DFT results

1. clean Si0.75Ge0.25(001)-2×1, band of the Si-H stretch of SiH2 bonded to two Si (2 modes per cell) at the reacting site after the step Si2H6(g) → Si2H5* + H* (at the two atoms of one dimer (bare Si and bare Si)), 2.4 nm² cell: rev-vdW-DF2 (remark: not checked against measurements; the product may have lower forms) infrared intensity I⊥ (per cell, field perpendicular to the surface plane) 12 km/mol